Computed values

Compound  Space group  System  Method  Remark  Substitutional energy [eV]
CdI2-type HfS$_{2}$  -  Hf-site Li (LiHf), 1 in 9  DFT-LDA  doubtful: it includes the strain energy of another functional's geometry  5.40
BaAgGaGe2  I-4m2  Pb substituting for Ga, 1 in 5  DFT (PBEsol)  -  0.66
orthorhombic Ba2SiO4  Pnma  Rb substituting for Ba (7-fold site), 1 in 8  MACE-MPA-0+D3(BJ) (machine-learned potential)  -  3.72
Pd2CuSn  P4/mmm  Ga substituting for Sn, 1 in 8  DFT (PBEsol)  -  -0.27
tetragonal CsAgCl$_{3}$  I4/mmm, No. 139  Cs-site Ba (BaCs), 1 in 6  DFT (r2SCAN)  -  -3.28
trigonal Sn$_{5}$Ge$_{5}$Si$_{2}$  P3m1, No. 156  Ge-site As (AsGe) (site 1 of 5), 1 in 15  hybrid DFT (HSE06)  doubtful: it includes the strain energy of another functional's geometry  0.38
rhombohedral Tl$_{3}$TeO$_{3}$F$_{3}$  R3, No. 146  Tl-site Cd (CdTl) (next to 3 F and 3 O), 1 in 9  DFT (PBEsol)  -  -0.02
hexagonal Ti$_{2}$Co$_{3}$Si  P6$_{3}$/mmc, No. 194  Ti-site Hf (HfTi), 1 in 12  r2SCAN+rVV10  doubtful: it includes the strain energy of another functional's geometry  -0.05
monoclinic Ba$_{2}$Cd$_{2}$As$_{3}$  C2/m, No. 12  Cd-site Zn (ZnCd) (site 2 of 2), 1 in 12  AM05  doubtful: it includes the strain energy of another functional's geometry  0.05
orthorhombic MoSi$_{2}$  Pnma, No. 62  Si-site Al (AlSi) (10-fold site), 1 in 16  MACE-MPA-0 (machine-learned potential)  -  0.26
cubic NaHgPbSb  F-43m, No. 216  Sb-site Bi (BiSb), 1 in 8  DFT-LDA  doubtful: it includes the strain energy of another functional's geometry  -0.07
Sr3Ir2Ga4  C2/m  Ba substituting for Sr (15-fold site), 1 in 12  DFT (PBEsol)  -  0.33
HfNb5C3N3  P3m1  Zr substituting for Hf, 1 in 4  DFT (PBEsol)  -  0.14
Cd2SrK2O4  C2/m  substitutional rubidium on the potassium site, substitution level 1/6  DFT-LDA  doubtful: it includes the strain energy of another functional's geometry  0.16
monoclinic WP$_{2}$  -  W-site vanadium, 1 in 12  BEEF-vdW  doubtful: it includes the strain energy of another functional's geometry  -0.84
tetragonal MnSn$_{2}$  I4/mcm, No. 140  Sn-site Lu (LuSn), 1 in 16  DFT (PBEsol)  doubtful  -0.66
tetragonal Ba$_{2}$YO$_{3}$F  P4/nmm, No. 129  Ba-site Sr (SrBa) (5-fold site), 1 in 8  DFT (r2SCAN)  -  0.10
monoclinic Ga$_{7}$AlP$_{2}$Sb$_{6}$  Cm, No. 8  Ga-site Ge (GeGa) (site 4 of 7), 1 in 21  r2SCAN+D3(BJ)-ATM  doubtful: it includes the strain energy of another functional's geometry  1.30
monoclinic IrN$_{2}$  P2$_{1}$/c, No. 14  N-site As (AsN) (site 1 of 2), 1 in 32  r2SCAN+D3(BJ)  doubtful: the cell isn't fully relaxed  2.11
La2YNi  P4mm  Pt substituting for Ni, 1 in 8  DFT (r2SCAN)  -  -1.97
B2 NiMn  Pm-3m, No. 221  Mn-site Ge (GeMn), 1 in 16  DFT (PBEsol)  -  -0.89
orthorhombic KHgC$_{2}$N$_{2}$I  Cmcm, No. 63  K-site Ba (BaK), 1 in 6  N12  doubtful: it includes the strain energy of another functional's geometry  -0.46
monoclinic Bi$_{3}$InS$_{6}$  Cm, No. 8  S-site Se (SeS) (site 3 of 6), 1 in 18  PET-MAD-S 1.6+D3(BJ) (machine-learned potential)  -  0.09
tetragonal LaLuCu$_{2}$O$_{2}$Se$_{2}$  P4mm, No. 99  O-site P (PO), 1 in 8  DFT (PBEsol)  -  7.57